HISS gives the (101) facet of Ba2La4As3N2 [I4/mmm] (4.8 Å film) (remark: doubtful: it includes the strain energy of another functional's geometry) a surface energy of 0.57 J m-2.

rVV10 predicts that MnSn2O2Cl2 [C2/m] (remark: not the ground state) has a hole effective mass (harmonic mean over directions) of 1.415 m_e, a Voigt–Reuss–Hill shear modulus of 16.81 GPa, a Hill-averaged Young's modulus of 43.51 GPa, a largest local magnetic moment (spin contribution) of 4.135 μ_B and a Voigt-Reuss-Hill Poisson ratio ν_VRH of 0.294.

PBEsol predicts that Bi on the Ru site (site 1 of 2) in Ba4Ru3O10 [Cmce] (1 in 6) has a density of states within about 0.4 eV of the Fermi energy of 0.502 states/eV per atom, a spin polarisation near the Fermi level of -5.03 %, a total magnetic moment per cell of 4.921 μ_B and a largest local magnetic moment (spin contribution) of 0.983 μ_B.

PBEsol gives a neutral Sn antisite on the Hf site (6-fold site) in Hf3SnN2 [P63/mmc] (36-atom cell) a density of states within about 0.4 eV of the Fermi energy of 0.302 states/eV per atom.

SCAN predicts that IrCoRhAl4 [Amm2] (remark: doubtful: it includes the strain energy of another functional's geometry) has an alloy formation enthalpy from the Cmmm parent compounds IrRh2Al4 and IrCo2Al4 of 3.376 meV per atom.

PBEsol gives Hf2SeTe3 [P-3m1] (remark: doubtful: it includes the strain energy of another functional's geometry) a formation energy of -0.93 eV/atom.

PBEsol predicts that Hf2SiGeO8 [I-4m2] has an atomic volume of 11.2 Å³ per atom.

r2SCAN predicts that a neutral S-site vacancy in SnNi3S2Se2 [C2] (32-atom cell) has a maximum displacement of a host atom from its unrelaxed position of 1.226 Å.

optPBE-vdW gives the (110) facet of MnGe4Se5 [I4] (12.3 Å film) a largest local magnetic moment (spin contribution) of 4.183 μ_B.

HLE17 gives Pb on the As site in cadmium diarsenide (CdAs2) [I4122] (1 in 16) a total magnetic moment per cell of 0.999 μ_B and a largest local magnetic moment (spin contribution) of 0.200 μ_B.

HISS predicts that the (100) facet of yttrium sesquitelluride (Y2Te3) [Fddd] (8.6 Å film) has a theoretical Eg (direct) of 1.791 eV.

HSE06 predicts that a neutral Ge vacancy (6-fold site) in TiNbGe [P-62m] (27-atom cell) has a density of states within about 0.4 eV of the Fermi energy of 0.323 states/eV per atom.